LC-ωPBE-D3(BJ)/SMD//B3LYP-D4 predicts that silicon–hydrogen bond cleavage by the HF2⁻ ion in water for silicon modeled as a SiH(SiH3)2-H cluster (1 M etchant, 6 more waters treated explicitly, associative channel) (remark: this method missed its lab check; the change with temperature is unreliable) has a base-10 logarithm of the per-bond Eyring rate in s⁻¹ at 80 °C and an etchant concentration of 1 mol L⁻¹ of -0.8.
r2SCAN-D4/SMD//B3LYP-D4 gives the aqueous cleavage of the Ge-H bond of GeH(GeH3)2-H (a cluster model of germanium) by water (helped by ethylenediamine) (1 M etchant, 3 more waters treated explicitly, associative channel) (remark: this method missed its lab check; the change with temperature is unreliable; rough, as its top isn't a saddle; ωB97M-V's barriers for Ge and SiGe are far above those from measured etch rates) a base-10 logarithm of the per-bond Eyring rate in s⁻¹ at 80 °C and an etchant concentration of 1 mol L⁻¹ of -10.0.
LC-ωPBE-D3(BJ)/SMD//B3LYP-D4 gives the cleavage of the Si–N bond of the silicon nitride cluster model Si(OH)3-NHSiH3 by NH3 in aqueous solution (1 M etchant, 3 more waters treated explicitly, associative channel) (remark: this method missed its lab check; the change with temperature is unreliable; ωB97M-V's Si-N barriers are far below those from measured etch rates) a base-10 logarithm of the per-bond Eyring rate in s⁻¹ at 80 °C and an etchant concentration of 1 mol L⁻¹ of -1.5.
r2SCAN-D4/SMD//B3LYP-D4 gives the aqueous cleavage of the Zn-O bond of Zn(OH)(H2O)2-OGa(OH)2(H2O) (a cluster model of an oxide of In, Ga, Zn or Sn, such as IGZO or ITO) by water (3 further explicit waters, in pure water, hydrolysis) (remark: this method missed its lab check; the change with temperature is unreliable; the metal has fewer neighbors than in many solids, so may react far more easily than its film; the metal may hold too few waters; ωB97M-V's barriers on metals are below measured ones; forms with a further bridge, which can be much lower, were left out) a log10 of the Eyring rate constant per bond (s⁻¹) in pure water at 80 °C of 8.0 and a log10 of the Eyring rate constant per bond (s⁻¹) in pure water at 160 °C of 7.8.
r2SCAN-D4/SMD//B3LYP-D4 gives the aqueous cleavage of the Si-O bond of Si(CH3)(OH)2-OSiH3 (a cluster model of a low-k organosilicate) by water (helped by ethylenediamine) (3 further explicit waters, etchant at 1 mol/L, associative path) (remark: this method missed its lab check; the change with temperature is unreliable) a base-10 logarithm of the per-bond Eyring rate in s⁻¹ at 80 °C and an etchant concentration of 1 mol L⁻¹ of 3.0.
ωB97M-V/C-PCM//B3LYP-D4 gives silicon–hydrogen bond cleavage by the OH⁻ ion in water for silicon modeled as a SiH(SiH3)2-H cluster (1 M etchant, 6 more waters treated explicitly, associative channel) (remark: this method missed its lab check; the change with temperature is unreliable) a base-10 logarithm of the per-bond Eyring rate in s⁻¹ at 80 °C and an etchant concentration of 1 mol L⁻¹ of 0.6.
LC-ωPBE-D3(BJ)/SMD//B3LYP-D4 predicts that the aqueous cleavage of the Ge-O bond of GeCl2(OH)-OGeH3 (a cluster model of GeO2) by F⁻ (3 further explicit waters, etchant at 1 mol/L, associative path) (remark: this method missed its lab check; the change with temperature is unreliable) has a base-10 logarithm of the per-bond Eyring rate in s⁻¹ at 80 °C and an etchant concentration of 1 mol L⁻¹ of 4.4.
DLPNO-CCSD(T)/CBS//B3LYP-D4 plus ωB97M-V/SMD solvation gives the breaking of the silicon-silicon bond in SiH2(SiH3)-SiH3 (a molecular model of silicon) by NH3 under aqueous conditions (reactants plus 3 explicit H2O, etchant conc. 1 M, direct non-adduct route) (remark: this method missed its lab check; the change with temperature is unreliable) a base-10 logarithm of the per-bond Eyring rate in s⁻¹ at 80 °C and an etchant concentration of 1 mol L⁻¹ of -13.0.
PBE0-D3(BJ)/SMD//B3LYP-D4 gives aqueous-phase Si–Ge bond scission by OH⁻ in the Si(OSiH3)2(GeH3)-GeH3 model cluster for SiGe under native oxide (1 M etchant, 3 more waters treated explicitly, associative channel) (remark: this method missed its lab check; the change with temperature is unreliable; ωB97M-V's barriers for Ge and SiGe are far above those from measured etch rates) a base-10 logarithm of the per-bond Eyring rate in s⁻¹ at 80 °C and an etchant concentration of 1 mol L⁻¹ of 5.0.
r2SCAN-D4/SMD//B3LYP-D4 predicts that the aqueous cleavage of the Si-C bond of Si(CH2SiH3)(OH)2-CH2SiH3 (a cluster model of SiC or SiCO) by HF2⁻ (3 further explicit waters, etchant at 1 mol/L, associative path) (remark: this method missed its lab check; the change with temperature is unreliable) has a base-10 logarithm of the per-bond Eyring rate in s⁻¹ at 80 °C and an etchant concentration of 1 mol L⁻¹ of -8.8.
ωB97M-V/C-PCM//B3LYP-D4 gives the aqueous cleavage of the Ge-H bond of Ge(GeH3)(OH)2-H (a cluster model of germanium) by water (3 further explicit waters, in pure water, associative path) (remark: this method missed its lab check; the change with temperature is unreliable; ωB97M-V's barriers for Ge and SiGe are far above those from measured etch rates) a log10 of the Eyring rate constant per bond (s⁻¹) in pure water at 80 °C of -9.9 and a log10 of the Eyring rate constant per bond (s⁻¹) in pure water at 160 °C of -7.3.
LC-ωPBE-D3(BJ)/SMD//B3LYP-D4 predicts that the aqueous oxidation of the Si-Si bond of SiF2-Si on an edge of a ten-atom cage cut from silicon and capped with H, as on a (100) face (a cluster model of silicon) by peracetic acid (extra explicit H2O: 3, etchant: 1 mol/L, reaction type: multistep oxidation) (remark: this method missed its lab check; the change with temperature is unreliable) has a base-10 logarithm of the per-bond Eyring rate in s⁻¹ at 80 °C and an etchant concentration of 1 mol L⁻¹ of 1.2.